The (110) face of cubic ZrCu$_2$Ga [Fm$\bar{3}$m, No. 225] (thickness t = 4.3 Å) was studied in r²SCAN+SOC, where its N(E) within ~0.2 eV of E$_F$ equals 0.768 states/eV per atom. Within PBEsol, DyNi2P2 [I4/mmm, tetragonal] is found to have a mean atomic volume of 13.6 A^3/atom. A neutral bromine antisite on the sulfur site in tetragonal Cs$_2$NbSBr$_5$ [I4mm, No. 107] (36-atom simulation cell) was studied in HSE06 (remark: doubtful), where its calculated largest energy gap near the Fermi level equals 1.377 eV. Within MS2, TiMoS4 [P-6m2] (remark: doubtful: it includes the strain energy of another functional's geometry) is found to have a formation energy of -1.05 eV/atom. monoclinic Cd$_3$Hg$_5$Be$_2$S$_2$Te$_8$ [Pm, No. 6] was studied in PBEsol, where its formation energy equals -0.22 eV/atom. Within BEEF-vdW, PrAl2Si2 [P-3m1, trigonal] is found to have a net magnetization of 0.50 μB per atom. SrPdPb3 [Fmm2] was studied in MACE-MPA-0 (machine-learned potential), where its mean atomic volume equals 30.2 A^3/atom. Within r2SCAN, orthorhombic BaSr$_3$Sb$_4$O$_{14}$ [Amm2, No. 38] is found to have a crystal density of 5.850 g cm⁻³, an avg. NN distance r$_{NN}$ of 2.054 Å, a lattice parameter a of 5.740 Å, a b of 3.982 Å, a c-axis lattice parameter of 27.60 Å and a mean nearest-neighbour (NN) distance of strontium for a coordination number of 6 of 2.613 Å. tetragonal PdPtAuZn [I4/mmm, No. 139] was studied in SG4, where its N(E) within ~0.4 eV of E$_F$ equals 0.391 states/eV per atom. Oxygen at the nitrogen position (site 5 of 6) in triclinic BaWN$_3$ [P1, No. 1] (1 out of 18) was studied in r²SCAN+rVV10, where its ΔE$_{sub}$ equals -3.34 eV. The (101) surface of Sc3Pt2In [P4/mmm] (6.3 Å film) was studied in PBEsol (remark: doubtful), where its N(E) within ~0.2 eV of E$_F$ equals 0.973 states/eV per atom. Within SCAN+rVV10, tetragonal cadmium diarsenide [I4$_1$22, No. 98] is found to have a calculated largest energy gap near the Fermi level of 0.482 eV and a calculated HOMO-LUMO gap of 0.482 eV. In experiments on it, the band gap is 1.0 eV (approximate value, crystalline).